CsPbCoH6 (space group Cm) was studied in PBEsol, where its average of the 9 shortest interatomic distances from the Cs site equals 2.938 Å.